Compound	Case	Theory	Remark	Mean F-Zr ICOHP for added fluorine bonded to 2 Zr [eV]	avg. F-Zr bond order from ICOBI, added F on 2 Zr
ZrN (100) surface, bare before adsorption, with 9.5 × 10¹⁴ F atoms/cm² adsorbed	0.84 nm² cell	r2SCAN+rVV10	a rebuilt layer, which a real surface needn't reach; from a provisional projection; its electronic state is in doubt	-3.89	0.42